First-principles data

hydroxyl-covered monoclinic HfO2(-111) with OH densities of 2.3 nm⁻² (terminal) and 2.3 nm⁻² (bridging), surface Hf atom (bonded to 6 O and H; 1.6 Å below the adsorbate-free surface's top heavy atom) beside intact adsorbed SiHMe3, θ = 0.76 nm⁻² / r²SCAN on r²SCAN+rVV10 geometries / ground-state q_Bader(Hf): 2.64 e / q_Bader(Hf) with the core hole (hole charge included): 2.77 e